[r²SCAN] SrCaCu (R-3m): density = 2.94 g/cm³, cohesive energy = 2.65 eV/atom
[r²SCAN+U+rVV10] MoRb2SCl4 (C2/m, No. 12): density = 3.32 g/cm³, energy above competing phases = 109 meV/atom
[r²SCAN+D4] Si2H5O2Cl (P1, No. 1): density = 1.50 g/cm³, energy above competing phases = 121 meV/atom
[r²SCAN] TlCs2PCl6 (Fm-3m, No. 225): density = 3.73 g/cm³, energy above competing phases = 34 meV/atom, cohesive energy = 2.89 eV/atom
[r²SCAN] Heusler SnTaCo2: density = 11.93 g/cm³, energy above competing phases = 88 meV/atom, cohesive energy = 5.27 eV/atom, states at Fermi level = 0.25 per eV per atom
[r²SCAN+U] CrCa2O3 (Immm, No. 71): density = 3.90 g/cm³
[r²SCAN] RuTiLaO6 (P4_2/m, No. 84): density = 5.54 g/cm³, energy above competing phases = 58 meV/atom, cohesive energy = 6.12 eV/atom
[r²SCAN] γ-P3N5 (Imm2): density = 3.61 g/cm³, cohesive energy = 4.60 eV/atom; vs experimental value: density 3.65 g/cm³ (γ)
[r²SCAN] GaCdGd (P-62m, No. 189): density = 8.36 g/cm³, energy above competing phases = -12 meV/atom, cohesive energy = 3.21 eV/atom, states at Fermi level = 0.14 per eV per atom
[GGA-PBE] La4O4SeS (P2/m, No. 10): density = 5.93 g/cm³, energy above competing phases = 4 meV/atom, cohesive energy = 6.63 eV/atom
[r²SCAN] AlCuLi2P2 (P-4m2, No. 115): density = 3.11 g/cm³, energy above competing phases = 45 meV/atom, cohesive energy = 3.54 eV/atom
[r²SCAN] Ba5SrO2(CO4)2 (Pmc21): density = 5.65 g/cm³, energy above competing phases = 69 meV/atom, cohesive energy = 5.63 eV/atom
[GGA-PBE] AgMnCrTe4 (Imma): density = 6.30 g/cm³, energy above competing phases = -2 meV/atom, cohesive energy = 3.07 eV/atom, states at Fermi level = 0.34 per eV per atom
[GGA-PBE] AuLaSi (I4_1md, No. 109): density = 8.56 g/cm³, cohesive energy = 4.79 eV/atom, states at Fermi level = 0.77 per eV per atom
[r²SCAN] RhFeSr2O6 (I4/mmm, No. 139): density = 6.04 g/cm³, energy above competing phases = 17 meV/atom, cohesive energy = 5.13 eV/atom, states at Fermi level = 0.25 per eV per atom
[r²SCAN+rVV10] AlHSe (C2/c): density = 3.93 g/cm³, energy above competing phases = -19 meV/atom, cohesive energy = 3.53 eV/atom
[vdW-DF-cx] beta-SnSe: density = 6.35 g/cm³, energy above competing phases = 7 meV/atom; vs experimental value: SnSe (Pnma): density 6.18 g/cm³ (theoretical (fully dense) density)
[r²SCAN+rVV10] PaCI (R-3m, No. 166): density = 8.30 g/cm³, energy above competing phases = 50 meV/atom, cohesive energy = 6.23 eV/atom
[r²SCAN+rVV10] SrLiAs (P-62m, No. 189): density = 3.95 g/cm³, energy above competing phases = 30 meV/atom, cohesive energy = 3.40 eV/atom
[r²SCAN] Co3Cu5O8 (R-3m, No. 166): density = 6.47 g/cm³, energy above competing phases = 32 meV/atom, cohesive energy = 4.52 eV/atom
[r²SCAN+U] MoMn3Ba4O12 (R3m, No. 160): density = 6.06 g/cm³, energy above competing phases = 1 meV/atom
[r²SCAN+U] Ni8O9 (Immm, No. 71): density = 6.32 g/cm³, states at Fermi level = 0.257 per eV per atom
[r²SCAN+rVV10] GdCu2Br5 (I4/m): density = 5.24 g/cm³, cohesive energy = 3.66 eV/atom
[r²SCAN] Al6PtMo (P4/nmm, No. 129): density = 4.69 g/cm³, cohesive energy = 4.33 eV/atom, states at Fermi level = 0.31 per eV per atom
[r²SCAN] TaO4B (Pmn2_1, No. 31): density = 6.92 g/cm³, energy above competing phases = 225 meV/atom, cohesive energy = 6.96 eV/atom; vs experimental value: TaO4B (behierite, I41/amd): density 7.86 g/cm³
[r²SCAN] B1 RbF: density = 3.88 g/cm³, energy above competing phases = -1401 meV/atom, cohesive energy = 3.68 eV/atom; vs experimental value: density 3.8665 g/cm³ (NaCl structure), cohesive energy 3.54 eV per atom (NaCl structure)
[GGA-PBE] LaCaON (P2_1/c, No. 14): density = 5.17 g/cm³, energy above competing phases = 67 meV/atom, cohesive energy = 5.69 eV/atom
[r²SCAN+rVV10] Cd4CsSb3 (P4/mmm, No. 123): density = 6.20 g/cm³, energy above competing phases = 2 meV/atom, cohesive energy = 2.09 eV/atom
[r²SCAN+rVV10] RbGeBr3 (Pna21): density = 3.90 g/cm³, energy above competing phases = -5 meV/atom, cohesive energy = 3.05 eV/atom
[r²SCAN] Mg3Li5N4 (P-43m, No. 215): density = 2.24 g/cm³, energy above competing phases = 89 meV/atom, cohesive energy = 3.28 eV/atom, states at Fermi level = 0.40 per eV per atom
[r²SCAN+rVV10] LuNpSe4 (Pmma): density = 8.42 g/cm³, energy above competing phases = 46 meV/atom, cohesive energy = 5.05 eV/atom, states at Fermi level = 0.31 per eV per atom
[r²SCAN] Y4MgH6 (I4/mmm): density = 3.97 g/cm³, energy above competing phases = 7 meV/atom, cohesive energy = 3.59 eV/atom, states at Fermi level = 0.28 per eV per atom